Lu3O3(OH)Se in R-3m, rhombohedral by optB86b-vdW => volume per atom 14 Å³/atom
Ni3Al2Si3 in P4/nmm, tetragonal by r²SCAN => volume per atom 13 Å³/atom
Y2ScSi2 in Pnma, orthorhombic by r²SCAN => volume per atom 24 Å³/atom
BPH in P-3m1, trigonal by r²SCAN => volume per atom 12 Å³/atom